Calculated properties

Within DFT (r2SCAN), O6 Sr1 Ta2 (R32, No. 155) is found to have a formation energy from the elements of -3.24 eV per atom.

Ni1 O4 Pd1 (Fdd2, No. 43) was studied in r²SCAN+rVV10, where its formation energy from the elements equals -0.66 eV per atom.

Ni3 S4 V1 (P-43m, No. 215) was studied in DFT (PBE), where its formation energy from the elements equals -0.62 eV per atom.

Within DFT (r2SCAN), Ga5 Lu2 O12 Sc1 (I41/acd, No. 142) is found to have a formation energy from the elements of -2.76 eV per atom.

ThScSb (I4/mmm) was studied in r²SCAN+rVV10, where its formation energy from the elements equals -0.83 eV per atom.

Within DFT (r2SCAN), Gd1 La3 O6 (P3m1, No. 156) is found to have a formation energy from the elements of -3.67 eV per atom.

Br3 Pb1 Rb1 (Cmcm, No. 63) was studied in r²SCAN+rVV10, where its formation energy from the elements equals -1.45 eV per atom.

Ni2 P2 Tl1 (I4/mmm, No. 139) was studied in DFT (r2SCAN), where its formation energy from the elements equals -0.28 eV per atom.

Within HSE06+D3, CuBe2AlTe4 (I-42m) is found to have a formation energy from the elements of -0.41 eV per atom.

antiperovskite La3InO was studied in DFT (PBE), where its formation energy from the elements equals -1.42 eV per atom.

Within DFT (r2SCAN), MAB phase Mo2AlB2 (Cmmm, No. 65) is found to have a formation energy from the elements of -0.48 eV per atom.

In3 K1 S4 (I422, No. 97) was studied in r²SCAN+rVV10, where its formation energy from the elements equals -0.86 eV per atom.